Simulation summary

Formula & Space group & System & expt. & Theory & Result \\
\hline
Ni$_2$GaSi$_3$H & Aem2 & non-spin-polarized & - & r2SCAN meta-GGA & volume 11.9 Å³/atom \\
RbInO$_2$ & P3$_1$21 & - & - & r²SCAN+rVV10 & density 4.90 g/cm³; energy above competing phases 165 meV/atom; cohesive energy 3.94 eV/atom \\
KHg$_2$AlS$_4$ & I$\bar{4}$2m & - & - & r²SCAN+rVV10 & volume 23.9 Å³/atom \\
MoO(PO$_4$) & P4/n & - & - & HSE06 hybrid DFT & calculated least direct gap 2.92 eV \\
Cs$_3$Y$_6$Sb$_2$AsTe$_6$ & P$\bar{3}$1m & - & - & r²SCAN+rVV10 & volume 34.8 Å³/atom \\
Mg$_8$HfSi$_7$F$_{48}$ & R$\bar{3}$ & - & - & r2SCAN meta-GGA & density 3.31 g/cm³; energy above competing phases 9 meV/atom; cohesive energy 5.11 eV/atom \\
delafossite CuRhO2 & R-3m & - & - & r²SCAN+U & density 7.02 g/cm³; energy above competing phases -50 meV/atom \\
KTeOF$_5$ & P4/nmm & - & - & HSE06 hybrid DFT & calculated band gap 5.33 eV \\
Hf$_7$Al$_3$B$_{20}$ & P6/mmm & - & - & r2SCAN meta-GGA & density 9.02 g/cm³; energy above competing phases 57 meV/atom; cohesive energy 6.68 eV/atom; states at Fermi level 0.13 per eV per atom \\
Hf2ZnGe3Se & P4/nmm & - & - & r2SCAN meta-GGA & formation energy -0.65 eV/atom \\
InPaO$_3$(11$\bar{2}$0) slab & R3m & - & - & r²SCAN+rVV10 & surface energy 0.91 J/m2 \\
α-Sb$_2$Te$_3$ & - & - & formation enthalpy -57 kJ/mol (trigonal) & r²SCAN+rVV10 & formation energy -0.13 eV/atom \\
Zn$_2$AlVN$_4$ & Pc & Cu$_{\mathrm{Zn}}$ center & - & the study of a defect (r²SCAN, along one configuration coordinate) & width of the defect's emission band at half its height, at 300 K 0.35 eV; defect's Huang-Rhys factor 3.5 \\
Ga2Te2Se & Cc & - & - & r²SCAN+rVV10 & formation energy -0.48 eV/atom \\
Nd$_5$NSe$_4$ & C2/m & - & - & DFT (PBEsol) & formation energy -1.78 eV/atom \\
Sr$_3$Ca(O$_2$)$_4$ & P4/mmm & - & - & r2SCAN meta-GGA & volume 13.5 Å³/atom \\
AsPS$_3$(010) slab & P2$_1$/c & against: water & - & r²SCAN+rVV10 & semilocal ionisation energy 5.92 eV; semilocal electron affinity 3.72 eV \\
Hf$_2$Ni$_3$Pd$_3$ & P6$_3$/mmc & - & - & r2SCAN meta-GGA & shear modulus 94 GPa; Young's modulus 243 GPa \\
CoNiPt$_2$ & P4/mmm & - & - & r2SCAN meta-GGA & shear modulus 108 GPa; Young's modulus 279 GPa \\
La$_5$Y$_3$O$_{12}$ & P3m1 & - & - & HSE06 hybrid DFT & formation energy -3.54 eV/atom \\
rocksalt TiC & Fm$\bar{3}$m & - & formation enthalpy -183.5 kJ/mol (298 K) & r2SCAN meta-GGA & formation energy -0.98 eV/atom \\
LiAlHf$_2$N$_4$ & Pc & - & - & r2SCAN meta-GGA & bulk modulus 160 GPa \\
Cs2MoTeF12 & P1 & - & - & G0W0 with spin-orbit coupling & calculated band gap 5.41 eV \\
RhIrSb(210) slab & Pnma & - & - & r2SCAN meta-GGA & work function 4.72 eV \\